First-principles data

a 5-atom Cu cluster on Si(100)-(2×1), with one H on each dimer atom, lowest form found, unreacted with the surface
functional: rev-vdW-DF2
remark: the same calculation in r2SCAN+rVV10 missed its lab check; rests on an intact structure that is metastable against reacting with the surface
E_form per atom (vs. bulk metal): 1.17 eV
mean adsorption energy per atom relative to free atoms (positive = exothermic): 2.43 eV
energy to split into supported clusters of 3 and 2 atoms: 1.08 eV